Crystal; System; Method; Remark; Result
Ge-F cleavage by H2O(l) in Ge(OH)3-F; 3 further explicit waters, in pure water, associative path; LC-ωPBE-D3(BJ)/SMD//B3LYP-D4; this method missed its lab check; "Gibbs energy of the reactant complex relative to the separated reactants (25 °C) 14.8 kJ/mol; Gibbs energy of the first transition state relative to the separated reactants (Ge-O forms, 25 °C) 24.5 kJ/mol; Gibbs energy of the first intermediate relative to the separated reactants (adduct, 25 °C) 3.1 kJ/mol; Gibbs energy of the second intermediate relative to the separated reactants (adduct, 25 °C) 19.1 kJ/mol; Gibbs energy of the third transition state relative to the separated reactants (Ge-F breaks, 25 °C) 41.8 kJ/mol; Gibbs energy of the product complex relative to the separated reactants (25 °C) 20.6 kJ/mol"
the aqueous cleavage of the Si-O bond of Si(OCH3)2(CH=CH2)-OCH3 by acid hydrolysis with H3O⁺; 3 further explicit waters, etchant at 1 mol/L, associative path; DLPNO-CCSD(T)/CBS//B3LYP-D4 plus ωB97M-V/SMD solvation; "this method missed its lab check; probably too high, as the hydronium must stay beside the bond"; "Gibbs energy of the reactant complex relative to the separated reactants (25 °C) 23.8 kJ/mol; Gibbs energy of the first transition state relative to the separated reactants (Si-O forms and H transfer, 25 °C) 80.9 kJ/mol; Gibbs energy of the intermediate relative to the separated reactants (adduct, 25 °C) 69.0 kJ/mol; Gibbs energy of the second transition state relative to the separated reactants (Si-O breaks and H transfer, 25 °C) 71.8 kJ/mol; Gibbs energy of the product complex relative to the separated reactants (25 °C) 21.6 kJ/mol"
Si-N bond scission by aqueous H3PO4 in Si(OH)3-NHSiF3 (a model cluster for Si3N4); 3 further explicit waters, etchant at 1 mol/L, associative path; PBE0-D3(BJ)/SMD//B3LYP-D4; this method missed its lab check; "Gibbs energy of the reactant complex relative to the separated reactants (25 °C) 11.9 kJ/mol; Gibbs energy of the first transition state relative to the separated reactants (Si-O forms, 25 °C) 40.7 kJ/mol; Gibbs energy of the first intermediate relative to the separated reactants (adduct, 25 °C) 31.1 kJ/mol; Gibbs energy of the second transition state relative to the separated reactants (H transfer, 25 °C) 46.1 kJ/mol; Gibbs energy of the second intermediate relative to the separated reactants (adduct, 25 °C) 35.1 kJ/mol; Gibbs energy of the third transition state relative to the separated reactants (H transfer, 25 °C) 61.7 kJ/mol"
aqueous-phase hydrolysis of the Sn-O linkage by water in the Sn(OH)3-OSn(OH)3 cluster representing SnO2; 4 further explicit waters, in pure water, hydrolysis; LC-ωPBE-D3(BJ)/SMD//B3LYP-D4; "this method missed its lab check; includes the metal's uptake of water; the metal may hold too few waters; forms with a further bridge, which can be much lower, were left out"; "Gibbs energy of the reactant complex relative to the separated reactants (25 °C) -70.5 kJ/mol; Gibbs energy of the transition state relative to the separated reactants (Sn-O breaks, 25 °C) -25.1 kJ/mol; Gibbs energy of the product complex relative to the separated reactants (25 °C) -46.8 kJ/mol"
F⁻ attack on a Si(OH)3-OSi(OH)3 cluster representing SiO2 with Si–O bond rupture in aqueous medium; 3 further explicit waters, etchant at 1 mol/L, associative path; LC-ωPBE-D3(BJ)/SMD//B3LYP-D4; this method missed its lab check; "Gibbs energy of the reactant complex relative to the separated reactants (25 °C) -1.1 kJ/mol; Gibbs energy of the first transition state relative to the separated reactants (Si-F forms, 25 °C) 32.0 kJ/mol; Gibbs energy of the intermediate relative to the separated reactants (adduct, 25 °C) 17.0 kJ/mol; Gibbs energy of the second transition state relative to the separated reactants (Si-O breaks, 25 °C) 61.9 kJ/mol; Gibbs energy of the product complex relative to the separated reactants (25 °C) 32.7 kJ/mol"
aqueous cleavage of the Si-H bond of SiH(SiH3)2-H (a cluster model of silicon) by water (helped by ethylenediamine); 3 further explicit waters, etchant at 1 mol/L, associative path; r²SCAN-D4/SMD//B3LYP-D4; this method missed its lab check; "Gibbs energy of the reactant complex relative to the separated reactants (25 °C) 29.4 kJ/mol; Gibbs energy of the first transition state relative to the separated reactants (Si-O forms, 25 °C) 64.2 kJ/mol; Gibbs energy of the intermediate relative to the separated reactants (adduct, 25 °C) 56.7 kJ/mol; Gibbs energy of the second transition state relative to the separated reactants (Si-H breaks and H transfer, 25 °C) 67.9 kJ/mol; Gibbs energy of the product complex relative to the separated reactants (25 °C) -41.6 kJ/mol"
aqueous cleavage of the Si-Si bond of SiF-Si at a corner of a ten-atom cage cut from silicon and capped with H, as on a (111) face (a cluster model of silicon) by water; 3 further explicit waters, in pure water, associative path; PBE0-D3(BJ)/SMD//B3LYP-D4; this method missed its lab check; "Gibbs energy of the reactant complex relative to the separated reactants (25 °C) 20.9 kJ/mol; Gibbs energy of the first transition state relative to the separated reactants (Si-O forms, 25 °C) 81.1 kJ/mol; Gibbs energy of the intermediate relative to the separated reactants (adduct, 25 °C) 70.7 kJ/mol; Gibbs energy of the second transition state relative to the separated reactants (Si-Si breaks and 2 H transfers, 25 °C) 105.7 kJ/mol; Gibbs energy of the product complex relative to the separated reactants (25 °C) -37.9 kJ/mol"
zinc–oxygen bond breaking in Zn(OH)(H2O)2–OZn(OH)(H2O)2 on reaction with HBr in water (cluster model of an oxide of indium, gallium, zinc or tin, for example IGZO or ITO); 3 further explicit waters, etchant at 1 mol/L, its parts already together, a path on which the metal first binds the new group; LC-ωPBE-D3(BJ)/SMD//B3LYP-D4; "this method missed its lab check; includes the metal's uptake of water; the metal may hold too few waters; forms with a further bridge, which can be much lower, were left out"; "Gibbs energy of the reactant complex relative to the separated reactants (25 °C) -60.9 kJ/mol; Gibbs energy of the first transition state relative to the separated reactants (Zn-Br forms and Zn-O breaks, 25 °C) -42.8 kJ/mol; Gibbs energy of the intermediate relative to the separated reactants (with the bond whole and a new group other than water on the metal, 25 °C) -87.8 kJ/mol; Gibbs energy of the second transition state relative to the separated reactants (Zn-O forms and Zn-O breaks, 25 °C) -47.6 kJ/mol; Gibbs energy of the product complex relative to the separated reactants (25 °C) -75.5 kJ/mol"
wet-etch step in which aqueous F⁻ with NH4⁺ cleaves the Si-Si bond of SiH2(SiH3)-SiH3 (cluster model of Si); 3 further explicit waters, etchant at 1 mol/L, its parts already together, associative path; ωB97M-V/C-PCM//B3LYP-D4; this method missed its lab check; "Gibbs energy of the reactant complex relative to the separated reactants (25 °C) 37.5 kJ/mol; Gibbs energy of the first transition state relative to the separated reactants (Si-F forms, 25 °C) 64.6 kJ/mol; Gibbs energy of the first intermediate relative to the separated reactants (adduct, 25 °C) 57.0 kJ/mol; Gibbs energy of the second intermediate relative to the separated reactants (with the bond broken and a new group on the center, 25 °C) 94.6 kJ/mol; Gibbs energy of the third transition state relative to the separated reactants (Si-O forms and 2 H transfers, 25 °C) 104.4 kJ/mol; Gibbs energy of the product complex relative to the separated reactants (25 °C) -24.9 kJ/mol"
wet-etch step in which HF and H3O⁺ in water jointly break the Si-O bond of the SiO2 cluster model Si(OH)3-OSi(OH)3; 3 further explicit waters, etchant at 1 mol/L, its parts already together, associative path; r²SCAN-D4/SMD//B3LYP-D4; this method missed its lab check; "Gibbs energy of the reactant complex relative to the separated reactants (25 °C) 10.4 kJ/mol; Gibbs energy of the first transition state relative to the separated reactants (Si-F forms and 2 H transfers, 25 °C) 52.3 kJ/mol; Gibbs energy of the first intermediate relative to the separated reactants (adduct, 25 °C) 12.1 kJ/mol; Gibbs energy of the second transition state relative to the separated reactants (2 H transfers, 25 °C) 29.5 kJ/mol; Gibbs energy of the second intermediate relative to the separated reactants (adduct, 25 °C) 22.1 kJ/mol; Gibbs energy of the third transition state relative to the separated reactants (H transfer, 25 °C) 29.8 kJ/mol"
aqueous-phase reaction of F⁻ with Si(SiH3)2(OH)-SiH3 (Si cluster model) that breaks the Si-Si bond; 3 further explicit waters, etchant at 1 mol/L, associative path; ωB97M-V/C-PCM//B3LYP-D4; this method missed its lab check; "Gibbs energy of the reactant complex relative to the separated reactants (25 °C) 19.5 kJ/mol; Gibbs energy of the first transition state relative to the separated reactants (Si-F forms, 25 °C) 38.8 kJ/mol; Gibbs energy of the intermediate relative to the separated reactants (adduct, 25 °C) 31.6 kJ/mol; Gibbs energy of the second transition state relative to the separated reactants (Si-Si breaks and H transfer, 25 °C) 59.4 kJ/mol; Gibbs energy of the product complex relative to the separated reactants (25 °C) -57.5 kJ/mol"
aqueous-phase scission of the silicon–oxygen bond in Si(OH)F2-OSiH3 (a molecular model for SiO2) by H2SO4; 3 further explicit waters, etchant at 1 mol/L, its parts already together, associative path; LC-ωPBE-D3(BJ)/SMD//B3LYP-D4; this method missed its lab check; "Gibbs energy of the reactant complex relative to the separated reactants (25 °C) 19.0 kJ/mol; Gibbs energy of the first transition state relative to the separated reactants (Si-O forms, 25 °C) 41.7 kJ/mol; Gibbs energy of the first intermediate relative to the separated reactants (adduct, 25 °C) 36.5 kJ/mol; Gibbs energy of the second intermediate relative to the separated reactants (adduct, 25 °C) 66.3 kJ/mol; Gibbs energy of the third transition state relative to the separated reactants (Si-O breaks, 25 °C) 75.2 kJ/mol; Gibbs energy of the product complex relative to the separated reactants (25 °C) 47.1 kJ/mol"
wet-etch step in which HF and H3O⁺ in water jointly break the Zr-O bond of the ZrO2 cluster model ZrF3-OZr(OH)3; 3 further explicit waters, etchant at 1 mol/L, its parts already together, a path on which the metal first binds the new group; PBE0-D3(BJ)/SMD//B3LYP-D4; "this method missed its lab check; includes the metal's uptake of water; the metal may hold too few waters; forms with a further bridge, which can be much lower, were left out"; "Gibbs energy of the reactant complex relative to the separated reactants (25 °C) -108.3 kJ/mol; Gibbs energy of the first transition state relative to the separated reactants (Zr-F forms, 25 °C) -62.8 kJ/mol; Gibbs energy of the first intermediate relative to the separated reactants (with the bond whole and a new group other than water on the metal, 25 °C) -140.4 kJ/mol; Gibbs energy of the second transition state relative to the separated reactants (2 H transfers, 25 °C) -98.2 kJ/mol; Gibbs energy of the second intermediate relative to the separated reactants (with the bond whole and a new group other than water on the metal, 25 °C) -107.1 kJ/mol; Gibbs energy of the third transition state relative to the separated reactants (Zr-O breaks, 25 °C) -88.6 kJ/mol"
aqueous cleavage of the Zn-O bond of Zn(OH)(H2O)2-OZn(OH)(H2O)2 (a cluster model of an oxide of In, Ga, Zn or Sn, such as IGZO or ITO) by HF2⁻ with NH4⁺; 3 further explicit waters, etchant at 1 mol/L, its parts already together, a path on which the metal first binds the new group; ωB97M-V/SMD//B3LYP-D4; "this method missed its lab check; includes the metal's uptake of water; the metal may hold too few waters; forms with a further bridge, which can be much lower, were left out"; "Gibbs energy of the reactant complex relative to the separated reactants (25 °C) -30.3 kJ/mol; Gibbs energy of the first transition state relative to the separated reactants (Zn-F forms, 25 °C) -17.0 kJ/mol; Gibbs energy of the intermediate relative to the separated reactants (with the bond whole and a new group other than water on the metal, 25 °C) -40.9 kJ/mol; Gibbs energy of the second transition state relative to the separated reactants (Zn-O breaks, 25 °C) -4.3 kJ/mol; Gibbs energy of the product complex relative to the separated reactants (25 °C) -19.6 kJ/mol"
aqueous Si-N acid hydrolysis of Si(NH2)3-N(SiH3)2 (SiN cluster model) with H3O⁺; 3 further explicit waters, etchant at 1 mol/L, associative path; ωB97M-V/C-PCM//B3LYP-D4; this method missed its lab check; "Gibbs energy of the reactant complex relative to the separated reactants (25 °C) -23.0 kJ/mol; Gibbs energy of the first transition state relative to the separated reactants (Si-O forms, 25 °C) -6.7 kJ/mol; Gibbs energy of the first intermediate relative to the separated reactants (adduct, 25 °C) -21.7 kJ/mol; Gibbs energy of the second transition state relative to the separated reactants (3 H transfers, 25 °C) 7.8 kJ/mol; Gibbs energy of the second intermediate relative to the separated reactants (adduct, 25 °C) -78.0 kJ/mol; Gibbs energy of the third transition state relative to the separated reactants (Si-O forms and 2 H transfers, 25 °C) -8.3 kJ/mol"
the aqueous cleavage of the Ge-Ge bond of Ge(GeH3)(OH)2-GeH3 (a cluster model of germanium) by two HF; 3 further explicit waters, etchant at 1 mol/L, its parts already together, associative path; PBE0-D3(BJ)/SMD//B3LYP-D4; this method missed its lab check; "Gibbs energy of the reactant complex relative to the separated reactants (25 °C) 16.0 kJ/mol; Gibbs energy of the intermediate relative to the separated reactants (adduct, 25 °C) 52.1 kJ/mol; Gibbs energy of the second transition state relative to the separated reactants (Ge-Ge breaks and 3 H transfers, 25 °C) 145.1 kJ/mol; Gibbs energy of the product complex relative to the separated reactants (25 °C) 10.4 kJ/mol"
aqueous cleavage of the Si-Si bond of SiH(OH)-SiH2 in the ring SiH(OH)(SiH2)3 (a cluster model of amorphous silicon) by HF; 3 further explicit waters, etchant at 1 mol/L, associative path; DLPNO-CCSD(T)/CBS//B3LYP-D4 plus ωB97M-V/SMD solvation; this method missed its lab check; "Gibbs energy of the reactant complex relative to the separated reactants (25 °C) 23.6 kJ/mol; Gibbs energy of the first transition state relative to the separated reactants (Si-F forms and H transfer, 25 °C) 64.3 kJ/mol; Gibbs energy of the first intermediate relative to the separated reactants (adduct, 25 °C) 46.2 kJ/mol; Gibbs energy of the second transition state relative to the separated reactants (Si-Si breaks, 25 °C) 59.4 kJ/mol; Gibbs energy of the second intermediate relative to the separated reactants (with the bond broken and a new group on the center, 25 °C) 23.8 kJ/mol; Gibbs energy of the product complex relative to the separated reactants (25 °C) -133.3 kJ/mol"
rupture of the Si–Cl bond of the post-halogen-etch silicon model cluster Si(SiH3)3–Cl by HF(aq); 3 further explicit waters, etchant at 1 mol/L, associative path; PBE0-D3(BJ)/SMD//B3LYP-D4; this method missed its lab check; "Gibbs energy of the reactant complex relative to the separated reactants (25 °C) 29.2 kJ/mol; Gibbs energy of the first transition state relative to the separated reactants (Si-F forms, 25 °C) 35.2 kJ/mol; Gibbs energy of the intermediate relative to the separated reactants (adduct, 25 °C) 25.2 kJ/mol; Gibbs energy of the product complex relative to the separated reactants (25 °C) 1.7 kJ/mol"
aqueous oxidation of the Si-Si bond of SiH(OH)-SiH2 in the ring SiH(OH)(SiH2)3 (a cluster model of amorphous silicon) by HO2⁻; 3 further explicit waters, etchant at 1 mol/L, multistep oxidation; PBE0-D3(BJ)/SMD//B3LYP-D4; this method missed its lab check; "Gibbs energy of the reactant complex relative to the separated reactants (25 °C) -14.1 kJ/mol; Gibbs energy of the first transition state relative to the separated reactants (Si-O forms, 25 °C) 16.6 kJ/mol; Gibbs energy of the intermediate relative to the separated reactants (adduct, 25 °C) -12.0 kJ/mol; Gibbs energy of the second transition state relative to the separated reactants (Si-O forms, Si-Si breaks, O-O breaks and H transfer, 25 °C) -9.8 kJ/mol; Gibbs energy of the product complex relative to the separated reactants (25 °C) -549.9 kJ/mol"
the aqueous cleavage of the Si-O bond of SiF3-OSi(CH3)3 (a cluster model of a silylated oxide or low-k film) by OH⁻; 3 further explicit waters, etchant at 1 mol/L, associative path; PBE0-D3(BJ)/SMD//B3LYP-D4; this method missed its lab check; "Gibbs energy of the reactant complex relative to the separated reactants (25 °C) 35.7 kJ/mol; Gibbs energy of the first intermediate relative to the separated reactants (adduct, 25 °C) -54.9 kJ/mol; Gibbs energy of the second transition state relative to the separated reactants (Si-O forms, 25 °C) -13.4 kJ/mol; Gibbs energy of the second intermediate relative to the separated reactants (adduct, 25 °C) -14.8 kJ/mol; Gibbs energy of the third transition state relative to the separated reactants (2 H transfers, 25 °C) 18.5 kJ/mol; Gibbs energy of the third intermediate relative to the separated reactants (adduct, 25 °C) -2.0 kJ/mol"
H2SO4-facilitated splitting of the Si–N linkage of Si(NHSiH3)2(OH)-NHSiH3 (a molecular model of silicon nitride) by water in aqueous media; 3 further explicit waters, etchant at 1 mol/L, its parts already together, associative path; PBE0-D3(BJ)/SMD//B3LYP-D4; this method missed its lab check; "Gibbs energy of the reactant complex relative to the separated reactants (25 °C) 8.3 kJ/mol; Gibbs energy of the first transition state relative to the separated reactants (Si-O forms, 25 °C) 38.1 kJ/mol; Gibbs energy of the first intermediate relative to the separated reactants (adduct, 25 °C) 23.4 kJ/mol; Gibbs energy of the second transition state relative to the separated reactants (H transfer, 25 °C) 31.7 kJ/mol; Gibbs energy of the second intermediate relative to the separated reactants (adduct, 25 °C) 26.3 kJ/mol; Gibbs energy of the third transition state relative to the separated reactants (2 H transfers, 25 °C) 32.7 kJ/mol"
the aqueous cleavage of the Si-N bond of Si(NH2)3-N(SiH3)2 (a cluster model of silicon nitride) by OH⁻; 3 further explicit waters, etchant at 1 mol/L, associative path; LC-ωPBE-D3(BJ)/SMD//B3LYP-D4; this method missed its lab check; "Gibbs energy of the reactant complex relative to the separated reactants (25 °C) 35.3 kJ/mol; Gibbs energy of the first transition state relative to the separated reactants (Si-O forms, 25 °C) 67.1 kJ/mol; Gibbs energy of the intermediate relative to the separated reactants (adduct, 25 °C) 44.6 kJ/mol; Gibbs energy of the second transition state relative to the separated reactants (Si-N breaks, 25 °C) 67.0 kJ/mol; Gibbs energy of the product complex relative to the separated reactants (25 °C) -13.8 kJ/mol"
combined attack of HF and H3O⁺ on Si(OH)3–OB(OH)2 with Si–O bond rupture in water (molecular model of borosilicate glass); 3 further explicit waters, etchant at 1 mol/L, its parts already together, associative path; r²SCAN-D4/SMD//B3LYP-D4; this method missed its lab check; "Gibbs energy of the reactant complex relative to the separated reactants (25 °C) 14.8 kJ/mol; Gibbs energy of the first transition state relative to the separated reactants (Si-F forms and 2 H transfers, 25 °C) 53.3 kJ/mol; Gibbs energy of the intermediate relative to the separated reactants (adduct, 25 °C) 22.3 kJ/mol; Gibbs energy of the second transition state relative to the separated reactants (Si-O breaks and 2 H transfers, 25 °C) 36.7 kJ/mol; Gibbs energy of the product complex relative to the separated reactants (25 °C) 3.4 kJ/mol"
breaking of the silicon-silicon bond in SiH(SiH3)(OH)-SiH3 (a molecular model of silicon) by H3PO4 under aqueous conditions; 3 further explicit waters, etchant at 1 mol/L, direct path with no adduct; r²SCAN-D4/SMD//B3LYP-D4; this method missed its lab check; "Gibbs energy of the reactant complex relative to the separated reactants (25 °C) 22.4 kJ/mol; Gibbs energy of the transition state relative to the separated reactants (Si-O forms, Si-Si breaks and 2 H transfers, 25 °C) 106.4 kJ/mol; Gibbs energy of the product complex relative to the separated reactants (25 °C) -66.0 kJ/mol"
aqueous oxidation of the Si-Si bond of SiH-Si at a corner of a ten-atom cage cut from silicon and capped with H, as on a (111) face (a cluster model of silicon) by H2O2; 3 further explicit waters, etchant at 1 mol/L, one-step oxidation; PBE0-D3(BJ)/SMD//B3LYP-D4; this method missed its lab check; "Gibbs energy of the reactant complex relative to the separated reactants (25 °C) 28.3 kJ/mol; Gibbs energy of the transition state relative to the separated reactants (2 Si-O bonds form, Si-Si breaks and O-O breaks, 25 °C) 118.7 kJ/mol; Gibbs energy of the product complex relative to the separated reactants (25 °C) -416.5 kJ/mol"
aqueous cleavage of the Si-O bond of Si(OH)2-O in the ring Si(OH)2O(Si(OH)2O)3 (a cluster model of SiO2) by OH⁻; 3 further explicit waters, etchant at 1 mol/L, associative path; PBE0-D3(BJ)/SMD//B3LYP-D4; this method missed its lab check; "Gibbs energy of the reactant complex relative to the separated reactants (25 °C) -55.8 kJ/mol; Gibbs energy of the first transition state relative to the separated reactants (Si-O forms and H transfer, 25 °C) -6.8 kJ/mol; Gibbs energy of the intermediate relative to the separated reactants (adduct, 25 °C) -11.7 kJ/mol; Gibbs energy of the second transition state relative to the separated reactants (Si-O breaks, 25 °C) 4.3 kJ/mol; Gibbs energy of the product complex relative to the separated reactants (25 °C) -42.1 kJ/mol"
aqueous cleavage of the Si-O bond of SiF-O at a corner of the cage Si4O6, whose other corners bear H (a cluster model of SiO2) by HF; 3 further explicit waters, etchant at 1 mol/L, associative path; ωB97M-V/C-PCM//B3LYP-D4; this method missed its lab check; "Gibbs energy of the reactant complex relative to the separated reactants (25 °C) 28.7 kJ/mol; Gibbs energy of the first transition state relative to the separated reactants (Si-F forms and H transfer, 25 °C) 43.0 kJ/mol; Gibbs energy of the intermediate relative to the separated reactants (adduct, 25 °C) 22.0 kJ/mol; Gibbs energy of the second transition state relative to the separated reactants (Si-O breaks and H transfer, 25 °C) 12.3 kJ/mol; Gibbs energy of the product complex relative to the separated reactants (25 °C) -50.9 kJ/mol"
the aqueous cleavage of the Si-N bond of Si(OH)2F-NHSiH3 (a cluster model of silicon nitride) by HF; 3 further explicit waters, etchant at 1 mol/L, associative path; r²SCAN-D4/SMD//B3LYP-D4; this method missed its lab check; "Gibbs energy of the reactant complex relative to the separated reactants (25 °C) 10.7 kJ/mol; Gibbs energy of the first transition state relative to the separated reactants (Si-F forms and 2 H transfers, 25 °C) 33.2 kJ/mol; Gibbs energy of the first intermediate relative to the separated reactants (adduct, 25 °C) 9.9 kJ/mol; Gibbs energy of the second transition state relative to the separated reactants (H transfer, 25 °C) 9.6 kJ/mol; Gibbs energy of the second intermediate relative to the separated reactants (adduct, 25 °C) -17.8 kJ/mol; Gibbs energy of the third transition state relative to the separated reactants (Si-N breaks, 25 °C) -8.2 kJ/mol"
aqueous oxidation of the Si-Si bond of Si(AsH2)(SiH3)(OH)-SiH3 (a cluster model of silicon with arsenic) by peracetic acid; 3 further explicit waters, etchant at 1 mol/L, multistep oxidation; r²SCAN-D4/SMD//B3LYP-D4; this method missed its lab check; "Gibbs energy of the reactant complex relative to the separated reactants (25 °C) 14.9 kJ/mol; Gibbs energy of the first transition state relative to the separated reactants (Si-O forms and H transfer, 25 °C) 65.5 kJ/mol; Gibbs energy of the intermediate relative to the separated reactants (adduct, 25 °C) 52.5 kJ/mol; Gibbs energy of the second transition state relative to the separated reactants (Si-O forms, Si-Si breaks and O-O breaks, 25 °C) 44.7 kJ/mol; Gibbs energy of the product complex relative to the separated reactants (25 °C) -493.8 kJ/mol"
rupture of the Si–O bond of Si(OSiH3)2(OH)-OSiH3 (a molecular model of SiO2) by H2PO4⁻-assisted water attack in aqueous medium; 3 further explicit waters, etchant at 1 mol/L, associative path; LC-ωPBE-D3(BJ)/SMD//B3LYP-D4; this method missed its lab check; "Gibbs energy of the reactant complex relative to the separated reactants (25 °C) 13.4 kJ/mol; Gibbs energy of the first transition state relative to the separated reactants (Si-O forms, 25 °C) 61.8 kJ/mol; Gibbs energy of the first intermediate relative to the separated reactants (adduct, 25 °C) 55.8 kJ/mol; Gibbs energy of the second transition state relative to the separated reactants (H transfer, 25 °C) 54.0 kJ/mol; Gibbs energy of the second intermediate relative to the separated reactants (adduct, 25 °C) 48.8 kJ/mol; Gibbs energy of the third intermediate relative to the separated reactants (adduct, 25 °C) 56.6 kJ/mol"
F⁻ attack on a Si(NH2)3-N(CH3)SiH3 cluster representing SiCN with Si–N bond rupture in aqueous medium; 3 further explicit waters, etchant at 1 mol/L, associative path; PBE0-D3(BJ)/SMD//B3LYP-D4; this method missed its lab check; "Gibbs energy of the reactant complex relative to the separated reactants (25 °C) 26.3 kJ/mol; Gibbs energy of the first transition state relative to the separated reactants (Si-F forms, 25 °C) 73.3 kJ/mol; Gibbs energy of the first intermediate relative to the separated reactants (adduct, 25 °C) 51.6 kJ/mol; Gibbs energy of the second transition state relative to the separated reactants (H transfer, 25 °C) 73.7 kJ/mol; Gibbs energy of the second intermediate relative to the separated reactants (adduct, 25 °C) 67.5 kJ/mol; Gibbs energy of the third transition state relative to the separated reactants (Si-N breaks, 25 °C) 71.1 kJ/mol"
H3PO4-facilitated splitting of the Si–N linkage of Si(NH2)(OH)2-NHSiH3 (a molecular model of silicon nitride) by water in aqueous media; 3 further explicit waters, etchant at 1 mol/L, associative path; PBE0-D3(BJ)/SMD//B3LYP-D4; this method missed its lab check; "Gibbs energy of the reactant complex relative to the separated reactants (25 °C) -24.0 kJ/mol; Gibbs energy of the first transition state relative to the separated reactants (Si-O forms, 25 °C) 14.7 kJ/mol; Gibbs energy of the first intermediate relative to the separated reactants (adduct, 25 °C) -9.9 kJ/mol; Gibbs energy of the second transition state relative to the separated reactants (H transfer, 25 °C) -0.1 kJ/mol; Gibbs energy of the second intermediate relative to the separated reactants (adduct, 25 °C) -3.5 kJ/mol; Gibbs energy of the third transition state relative to the separated reactants (H transfer, 25 °C) -3.4 kJ/mol"